{"compound": "orthorhombic FrK₃Br₄", "space_group": "Cmmm", "method": "HSE", "calculated band gap [eV]": 5.18}
{"compound": "tetragonal CuAlI₄", "space_group": "I-4", "method": "N12", "shear modulus (Hill average) [GPa]": 4.24, "Young's modulus (Hill average) [GPa]": 9.17, "elastic constant C11 [GPa]": 8.19, "elastic constant C12 [GPa]": -2.26, "elastic constant C13 [GPa]": 3.73}
{"compound": "rhombohedral Cu₅Ge", "space_group": "R32", "system": "under biaxial strain of +0.8% in the (0001) plane", "method": "HSE", "density of states within about 0.2 eV of the Fermi level [states/eV per atom]": 0.237, "energy relative to the unstrained cell [meV/atom]": 1.313, "mean in-plane stress, positive in tension [GPa]": 1.960}
{"compound": "tetragonal Pt₂CuIn", "space_group": "P4/mmm", "method": "GGA-PBEsol", "density of states within about 0.2 eV of the Fermi level [states/eV per atom]": 0.255, "mean Fermi velocity [10⁵ m/s]": 6.107}
{"compound": "monoclinic Sr₅CaO₆", "space_group": "C2/m", "method": "r2SCAN+D3(BJ)-ATM", "volume [Å³ per atom]": 16.5}
{"compound": "trigonal YAl₂Ge₂", "space_group": "P-3m1", "method": "r²SCAN", "remark": "doubtful", "Drude plasma energy (along c) [eV]": 1.809, "resistivity times mean free path, ρλ (along c) [10⁻¹⁶ Ω m²]": 92.02}
{"compound": "orthorhombic WMo₅", "space_group": "Cmmm", "method": "EAM (force field)", "volume [Å³ per atom]": 15.7}
{"compound": "tetragonal Zr₄AgGa", "space_group": "I422", "method": "MS-PBEl", "energy of formation [eV per atom]": -0.27}
{"compound": "Mo", "space_group": "Im-3m", "system": "-0.8% biaxial strain in the (111) plane", "method": "r²SCAN", "resistivity at 300 K [μΩ cm]": 5.2, "measured": "unstrained Mo (bcc, Im-3m): resistivity = 5.4 μΩ cm (293 K)"}
{"compound": "hexagonal ordered Sc₂In₀.₅Al₀.₅", "space_group": "P-6m2", "system": "shear strain of +4.5% between the [0001] and [1-100] directions", "method": "PET-MAD-S 1.6 (machine-learned potential)", "remark": "without LO-TO splitting", "top optical phonon [cm⁻¹]": 283}
{"compound": "tetragonal K₅AuO₂Te", "space_group": "P4/mmm", "method": "GGA-PBEsol", "remark": "without LO-TO splitting", "top optical phonon [cm⁻¹]": 595}
{"compound": "tetragonal ScRu₂P₂", "space_group": "I4/mmm", "method": "GGA-PBEsol", "elastic constant C33 [GPa]": 343.9, "elastic constant C44 [GPa]": 71.10, "Drude plasma energy (mean over directions) [eV]": 4.414, "Drude plasma energy (in the basal plane) [eV]": 3.934, "Drude plasma energy (along c) [eV]": 5.245, "resistivity times mean free path, ρλ (mean over directions) [10⁻¹⁶ Ω m²]": 14.86}
{"compound": "tetragonal magnesium gallium selenide", "space_group": "P-42m", "method": "PET-OMat-S (machine-learned potential)", "volume [Å³ per atom]": 26.2}
{"compound": "Ge3Sb2Se2Te4", "space_group": "R3m", "method": "LDA+SOC", "density of states within about 0.4 eV of the Fermi level [states/eV per atom]": 0.222}
{"compound": "alpha-tin(II) sulfide", "method": "GGA-PBEsol", "remark": "doubtful: it relaxed to a cell whose proportions differ from the given one's by over 8%; without LO-TO splitting", "top optical phonon [cm⁻¹]": 275}
{"compound": "monoclinic Zr₄V₃CrGe₄", "space_group": "C2/m", "system": "under 5 GPa", "method": "r²SCAN", "lowest optical phonon at the zone centre (negative if imaginary) [cm⁻¹]": 53.57}
{"compound": "tetragonal BaTeS₂", "space_group": "P4mm", "method": "mBEEF", "volume [Å³ per atom]": 29.1}
{"compound": "trigonal TiMo₃S₆Te₂", "space_group": "P3m1", "method": "GGA-PBEsol", "remark": "doubtful: it includes the strain energy of another functional's geometry", "energy of formation [eV per atom]": -0.80}
{"compound": "monoclinic Ca₂ZnIn₃", "space_group": "Cm", "method": "BEEF-vdW", "density of states within about 0.2 eV of the Fermi level [states/eV per atom]": 0.377}
{"compound": "trigonal SnBi₄S₇", "space_group": "P-3m1", "method": "LDA", "remark": "without LO-TO splitting", "top optical phonon [cm⁻¹]": 265}
{"compound": "hexagonal ZrPdGa", "space_group": "P-6m2", "system": "at the lattice parameters of NbPdGa", "method": "SG4", "remark": "doubtful", "density of states within about 0.2 eV of the Fermi level [states/eV per atom]": 0.467}
{"compound": "tetragonal Ti₄Ag", "space_group": "I4/mmm", "method": "GGA-PBEsol", "resistivity at 300 K [μΩ cm]": 86.4}
{"compound": "hexagonal Sr₂Zn₃Al", "space_group": "P-6m2", "method": "r2SCAN+SOC", "density of states within about 0.2 eV of the Fermi level [states/eV per atom]": 0.626}
{"compound": "cubic ScPtCuIn", "space_group": "F-43m", "method": "MACE-MPA-0 (machine-learned potential)", "bulk modulus [GPa]": 108}